Calculated properties

We ran r²SCAN on MoNi₆Zn in P4/mmm and found that its minimum Mo–Ni interatomic distance is 2.50 angstrom, its shortest Ni–Ni distance is 2.50 angstrom and its minimum Ni–Zn interatomic distance is 2.52 angstrom.

We ran r²SCAN on Y₄ZnIn in P4/mmm and found that its minimum Y–Zn interatomic distance is 3.12 angstrom and its minimum Y–In interatomic distance is 3.26 angstrom.

We ran r²SCAN+rVV10 on RbBiGeS₄ in P2₁/c and found that its minimum Ge–S interatomic distance is 2.20 angstrom, its minimum Bi–S interatomic distance is 2.74 angstrom and its minimum Rb–S interatomic distance is 3.30 angstrom.

When Cr₂Se₂ICl in Pmm2 is calculated with r²SCAN+rVV10, the minimum Cr–Cl interatomic distance is 2.40 angstrom, the minimum Cr–Se interatomic distance is 2.51 angstrom and the minimum Cr–I interatomic distance is 2.69 angstrom.

When HoCdRhO₄ in Imma is calculated with r²SCAN, the minimum Rh–O interatomic distance is 2.08 angstrom, the minimum Cd–O interatomic distance is 2.12 angstrom and the minimum Ho–O interatomic distance is 2.21 angstrom.

When C₁₅H₂₀N₂O₂ in C2 is calculated with r²SCAN+rVV10, the minimum H–O interatomic distance is 0.97 angstrom, the minimum H–N interatomic distance is 1.01 angstrom, the minimum C–H interatomic distance is 1.08 angstrom, the minimum C–O interatomic distance is 1.27 angstrom, the shortest C–C distance is 1.33 angstrom and the minimum C–N interatomic distance is 1.36 angstrom.

We ran r²SCAN on PdCu4Zn15 in P4/mmm and found that its minimum Cu–Zn interatomic distance is 2.63 angstrom, its shortest Zn–Zn distance is 2.64 angstrom and its minimum Pd–Zn interatomic distance is 2.66 angstrom.

We ran r²SCAN+rVV10 on Rb₃MgCd₂Br₉ in P3̄m1 and found that its minimum Mg–Br interatomic distance is 2.65 angstrom, its minimum Cd–Br interatomic distance is 2.73 angstrom and its minimum Rb–Br interatomic distance is 3.81 angstrom.

We ran r²SCAN on CaSc₃(BO₃)₄ in R32 and found that its minimum B–O interatomic distance is 1.37 angstrom, its minimum Sc–O interatomic distance is 2.05 angstrom and its minimum Ca–O interatomic distance is 2.46 angstrom.

When Mg(HF₂)₂ in Fddd is calculated with r²SCAN, the minimum H–F interatomic distance is 1.14 angstrom and the minimum Mg–F interatomic distance is 2.05 angstrom.

When Pd₃Pt₂Bi₂ in C2/m is calculated with r²SCAN, the shortest Pt–Pt distance is 2.67 angstrom, the minimum Pd–Pt interatomic distance is 2.70 angstrom, the minimum Pd–Bi interatomic distance is 2.75 angstrom and the shortest Pd–Pd distance is 2.80 angstrom.

When C7H8BiBr3Te in P21/c is calculated with r²SCAN+rVV10, the minimum C–H interatomic distance is 1.08 angstrom, the shortest C–C distance is 1.39 angstrom, the minimum C–Te interatomic distance is 2.12 angstrom and the minimum Bi–Br interatomic distance is 2.68 angstrom.